Computed values

Compound	Case	Functional	Remark	⁷¹Ga C_Q [MHz]
a-InGaZnO₄ model prepared by cooling at 270 K/ps	Ga atom (bonded to 4 O at 1.84 to 1.85 Å) (the higher in coupling of 2 such), defect-free, quenched sample 6	HSE06 on r²SCAN geometries	such values missed their lab check; a learned potential made the glass	19.5